Simulation summary

[PET-OMAD-S (machine-learned potential)] BiCaLi (Pnma): E_f = -0.86 eV per atom
[r²SCAN] Sn2HfS6 (C2/m), sheet, thickness 1 layer (remark: doubtful: it includes the strain energy of another functional's geometry): E_f = -0.90 eV per atom
[PBEsol] ScMg4Se5 (I4/mmm): E_f = -1.32 eV per atom
[HSE06] CaCs2Cl2IBr (Cmcm): E_f = -2.18 eV per atom
[r²SCAN] SnInZn2Ba (P4/nmm): E_f = -0.46 eV per atom
[HSE06] BSi2P (I-42d): E_f = -0.20 eV per atom
[PBEsol] Pb4Sn2S2Te3Se (Amm2): E_f = -0.36 eV per atom
[r²SCAN+SOC] Nb2Mo2AlC3 (P63/mmc): E_f = -0.46 eV per atom
[r²SCAN] CuSrP (P-6m2): E_f = -0.94 eV per atom
[PET-MAD-S 1.6 (machine-learned potential)] La4AsTe3 (I4/mmm): E_f = -1.86 eV per atom
[LDA] ordered PdTeSe0.5S0.5 (P2_1) (remark: doubtful: it includes the strain energy of another functional's geometry): E_f = -0.19 eV per atom
[PET-MAD-S 1.6 (machine-learned potential)] Si2Se (Cmcm), sheet, 1 layer (remark: doubtful: it includes the strain energy of another functional's geometry): E_f = -0.19 eV per atom
[rMS-RPBEl] K2N2F (C2/m) (remark: doubtful: it includes the strain energy of another functional's geometry): E_f = -0.95 eV per atom
[MACE-MPA-0 (machine-learned potential)] ZrHgS2 (C2/c) (remark: doubtful): E_f = -1.13 eV per atom
[LDA] In3Au2Sb (P-4m2) (remark: doubtful: it includes the strain energy of another functional's geometry): E_f = -0.20 eV per atom
[r²SCAN] RuPtZnAl (F-43m): E_f = -0.68 eV per atom
[HSE06] ZnAu11Ba (C2/m): E_f = -0.24 eV per atom
[HSE06] Zr4Hf2S3 (P-1): E_f = -1.21 eV per atom
[r²SCAN+D3(BJ)] ZnSc3N (R-3c) (remark: doubtful: it includes the strain energy of another functional's geometry): E_f = -1.16 eV per atom
[LDA] Hf5CN4 (I4/mmm) (remark: doubtful: it includes the strain energy of another functional's geometry): E_f = -2.16 eV per atom
[LDA] NiYSiN (P4/nmm) (remark: doubtful: it includes the strain energy of another functional's geometry): E_f = -1.36 eV per atom
[LDA] Bi4PdRh (P4/mmm) (remark: doubtful: it includes the strain energy of another functional's geometry): E_f = -0.16 eV per atom
[HSE06] Ni5PdPt4 (P4/mmm) (remark: doubtful: it includes the strain energy of another functional's geometry): E_f = -0.32 eV per atom
[SCAN] ordered Cd0.2Mg0.4Zn0.4O (C2) (remark: doubtful: it includes the strain energy of another functional's geometry): E_f = -2.07 eV per atom
[GAM] ordered Na0.75Li0.25BC (P-6m2): E_f = 0.18 eV per atom
[PBEsol] GaAlMg5Ca (C2/c): E_f = -0.11 eV per atom
[TM] NbRu5Si4 (P4/mmm) (remark: doubtful: it includes the strain energy of another functional's geometry): E_f = -0.71 eV per atom
[PET-MAD-S 1.6 (machine-learned potential)] BiTi2Zr2Sb (I4mm): E_f = -0.53 eV per atom
[PBEsol] NiSr2Si3 (P-62m): E_f = -0.53 eV per atom
[SevenNet-0+D3(BJ) (machine-learned potential)] K4H3F (I4/mmm): E_f = -0.89 eV per atom
[r²SCAN+D4] ordered CdS0.2Se0.4Te0.4 (Cm) (remark: doubtful: it includes the strain energy of another functional's geometry): E_f = -0.67 eV per atom
[vdW-DF2] Hf4CN (I41md) (remark: doubtful: it includes the strain energy of another functional's geometry): E_f = -0.87 eV per atom